First-principles data

CH3C(CH)C(CH2)CH2* + O* -> CH3C(C)C(CH2)CH2* + OH* on Ru (10-15) was studied in rev-vdW-DF2 (remark: this method missed its lab check), where its E_act vs. separately adsorbed reactants equals 1.02 eV.